| Formula | Space group | Method | Remark | Result |
|---|---|---|---|---|
| ScIn3AlN5 | R3m | rev-vdW-DF2 | - | hole conductivity effective mass (directional harmonic mean) 0.495 m0 |
| RbAuH₃ | I4/mmm, tetragonal | BLYP | - | hole conductivity effective mass (directional harmonic mean) 0.560 m0 |
| Hf₂PtS₂Se₄ | P3m1, trigonal | GAM | - | hole conductivity effective mass (directional harmonic mean) 0.371 m0 |
| Au₂SiSe₃ | Cc, monoclinic | LDA | - | hole conductivity effective mass (directional harmonic mean) 0.524 m0 |
| MgBi₂HfO₆ | R3, rhombohedral | MS0 | doubtful | hole conductivity effective mass (directional harmonic mean) 2.698 m0 |
| RbCs4AuP2 | R-3m | LDA | - | hole conductivity effective mass (directional harmonic mean) 0.603 m0; Voigt–Reuss–Hill shear modulus 8.67 GPa; polycrystalline Young's modulus (Hill) 23.15 GPa; elastic modulus C11 40.76 GPa; elastic modulus C12 21.90 GPa |
| HfZrSnS₆ | Cm, monoclinic | rVV10 | - | hole conductivity effective mass (directional harmonic mean) 0.649 m0; Voigt–Reuss–Hill shear modulus 20.90 GPa; polycrystalline Young's modulus (Hill) 52.65 GPa; highest Γ-point phonon frequency of the simulation cell 318.8 cm⁻¹; ΔE_mix vs. C2/m Zr₂SnS₆ and C2/m Hf₂SnS₆ 0.157 meV per atom; ν_VRH 0.259 |
| PCl₂Br | P1, triclinic | rVV10 | - | hole conductivity effective mass (directional harmonic mean) 0.669 m0 |
| Lu₃BiO₄Br₄ | I4mm, tetragonal | rVV10 | - | hole conductivity effective mass (directional harmonic mean) 1.329 m0; Voigt–Reuss–Hill shear modulus 25.02 GPa; polycrystalline Young's modulus (Hill) 62.59 GPa; highest Γ-point phonon frequency of the simulation cell 594.5 cm⁻¹; ΔE_mix vs. P4/nmm LuOBr and P4/nmm BiOBr 15.54 meV per atom; ν_VRH 0.251 |
| CsClF | I4/mmm, tetragonal | LDA | doubtful | hole conductivity effective mass (directional harmonic mean) 3.561 m0 |
| CdSc₂O₄ | P-42m, tetragonal | TASK | - | hole conductivity effective mass (directional harmonic mean) 1.956 m0 |
| KAuSe | Cmcm, orthorhombic | PBEsol | - | hole conductivity effective mass (directional harmonic mean) 0.722 m0; Voigt–Reuss–Hill shear modulus 7.12 GPa; polycrystalline Young's modulus (Hill) 18.37 GPa; ν_VRH 0.290; polycrystalline P-wave velocity 2.008 km/s |
| PbZn3TeSe2S | Pm | r2SCAN | - | hole conductivity effective mass (directional harmonic mean) 0.686 m0; highest Γ-point phonon frequency of the simulation cell 306.0 cm⁻¹; ΔE_mix vs. Pm PbZn₃TeSe₃ and Pm PbZn₃TeS₃ -9.720 meV per atom |
| RuNO₂F₆ | Cmmm, orthorhombic | rVV10 | doubtful | hole conductivity effective mass (directional harmonic mean) 5.627 m0 |
| SrSnF6 | R-3 | r2SCAN | doubtful | hole conductivity effective mass (directional harmonic mean) 6.617 m0 |
| SrPbAlNbO₆ | F-43m, cubic | r2SCAN | - | hole conductivity effective mass (directional harmonic mean) 0.957 m0; highest Γ-point phonon frequency of the simulation cell 831.2 cm⁻¹ |
| SnGe₂Si₃N₈ | R-3m, rhombohedral | GLLB-SC | doubtful | hole conductivity effective mass (directional harmonic mean) 1.104 m0 |
| Cs₂KOCl | P4/mmm, tetragonal | PBEsol | - | hole conductivity effective mass (directional harmonic mean) 0.809 m0; Voigt–Reuss–Hill shear modulus 9.95 GPa; polycrystalline Young's modulus (Hill) 25.36 GPa; elastic modulus C11 39.66 GPa; elastic modulus C12 7.75 GPa |
| SrCaAuAs | F-43m, cubic | PBEsol | - | hole conductivity effective mass (directional harmonic mean) 0.120 m0; Voigt–Reuss–Hill shear modulus 28.63 GPa; polycrystalline Young's modulus (Hill) 72.65 GPa; elastic modulus C11 111.2 GPa; elastic modulus C12 22.99 GPa |
| KCu3SSe | P3m1 | r2SCAN | - | hole conductivity effective mass (directional harmonic mean) 0.601 m0 |
| Cs2KInBr3Cl | Pm | r2SCAN | doubtful | hole conductivity effective mass (directional harmonic mean) 1.385 m0 |
| CsRb2InBr2Cl2 | P2/m | LDA | doubtful | hole conductivity effective mass (directional harmonic mean) 1.923 m0 |
| MgCd₃SeSTe₂ | Pm, monoclinic | PBEsol | - | hole conductivity effective mass (directional harmonic mean) 0.218 m0; Voigt–Reuss–Hill shear modulus 14.38 GPa; polycrystalline Young's modulus (Hill) 39.10 GPa; highest Γ-point phonon frequency of the simulation cell 303.7 cm⁻¹; ΔE_mix vs. Amm2 MgCd₃Se₂Te₂ and Amm2 MgCd₃S₂Te₂ 1.662 meV per atom; ν_VRH 0.359 |
| HfSi₂O₆ | Cm, monoclinic | PBEsol | - | hole conductivity effective mass (directional harmonic mean) 1.744 m0; Voigt–Reuss–Hill shear modulus 87.95 GPa; polycrystalline Young's modulus (Hill) 228.7 GPa; ν_VRH 0.300; polycrystalline P-wave velocity 7.014 km/s |
| AgZn₂BO₄ | I-42m, tetragonal | rVV10 | - | hole conductivity effective mass (directional harmonic mean) 1.452 m0 |
| K₂Li₄PSb | Pmm2, orthorhombic | optPBE-vdW | doubtful | hole conductivity effective mass (directional harmonic mean) 0.400 m0 |
| Sn₂ZrF₈ | C2/m, monoclinic | rVV10 | - | hole conductivity effective mass (directional harmonic mean) 1.045 m0 |
| NaIrS₂ | P-3m1, trigonal | rev-vdW-DF2 | - | hole conductivity effective mass (directional harmonic mean) 0.917 m0 |
| SrInP | P3m1, trigonal | r2SCAN | - | hole conductivity effective mass (directional harmonic mean) 0.228 m0 |
| ordered SiSe₀.₅S₁.₅ | P-3m1, trigonal | r²SCAN+D3(BJ) | - | hole conductivity effective mass (directional harmonic mean) 0.507 m0; highest Γ-point phonon frequency of the simulation cell 553.7 cm⁻¹; ΔE_mix vs. P-3m1 SiS₂ and P-3m1 SiSe₂ 11.94 meV per atom |
| BaCaSbBr | R-3m, rhombohedral | LDA | doubtful | hole conductivity effective mass (directional harmonic mean) 1.537 m0 |
| MgAg2SnSe4 | I-42m | TASK | - | hole conductivity effective mass (directional harmonic mean) 0.410 m0 |